Formula  Symmetry  lab value  Method  Remark  Formation energy per atom [eV atom⁻¹]
CaSn2Sb  P4/mmm  -  PBEsol+D3(BJ)  doubtful: it includes the strain energy of another functional's geometry  -0.53
SiSn  P3m1  -  r2SCAN  -  0.15
orthorhombic Cu₂SnS₃  #44  Cu2SnS3 (phase not stated): formation enthalpy -242.6 kJ/mol (298 K, EMF)  r2SCAN  -  -0.44
MnCo2AuN  P4/mmm  -  r²SCAN+rVV10  -  -0.24